Calculated properties

wurtzite aluminum nitride [#186], B_Al–Y_Al complex, charge -1, spin 1/2, about Cs symmetry, nucleus: N with 1 B at 1.52 Å, 2 Al at 1.86 Å and 1 Y at 2.17 Å, 1.52 Å from the atom with the most spin by DD-PBE0 on HSE06 geometries → isotropic ¹⁴N hyperfine coupling a 2.82 MHz, axial ¹⁴N hyperfine coupling b (A∥ = a + 2b) 2.41 MHz, net spin on the atom (in its Voronoi cell) 0.048 electrons